Computed values

With r²SCAN+rVV10, we obtain for a free-standing (001) slab of monoclinic (P21/c) Hf₀.₅Zr₀.₅O₂ with 6 cation layers (alternate-plane Hf/Zr ordering, 1 O_ads (peroxo) per 27 Å² on each side) (remark: not checked against measurements) an avg. O bond length (O CN = 2, higher-E_vac side) of 1.97 Å, an avg. O Bader charge (bound to 2 cations, higher-E_vac face) of -1.20 e, an avg. O bond length (O CN = 3, higher-E_vac side) of 2.10 Å, an avg. O Bader charge (bound to 3 cations, higher-E_vac face) of -1.29 e, an avg. O bond length (O CN = 4, higher-E_vac side) of 2.22 Å and an avg. O Bader charge (bound to 4 cations, higher-E_vac face) of -1.36 e. With r²SCAN+rVV10, we obtain for an antipolar o-ZrO₂ (210) film (Pbca, freestanding, 7 cation layers thick) (Miller indices referred to a 10.1 × 5.3 × 5.1 Å cell, clean surface) (remark: not checked against measurements) an average M–O_2c bond length at the lower-vacuum-level surface of 2.00 Å, a mean Bader partial charge of O with cation coordination number 2 at the lower-vacuum-level termination of -1.25 e, an average M–O_3c bond length at the lower-vacuum-level surface of 2.12 Å and a mean Bader partial charge of O with cation coordination number 3 at the lower-vacuum-level termination of -1.32 e. With r²SCAN+rVV10, we obtain for a free-standing (010) slab of monoclinic (P21/c) HfO₂ with 5 cation layers (before adsorption) (remark: not checked against measurements; it may have no barrier to the lower form; only metastable) an avg. O bond length (O CN = 2, higher-E_vac side) of 1.98 Å, an avg. O Bader charge (bound to 2 cations, higher-E_vac face) of -1.24 e, an avg. O bond length (O CN = 4, higher-E_vac side) of 2.21 Å and an avg. O Bader charge (bound to 4 cations, higher-E_vac face) of -1.37 e.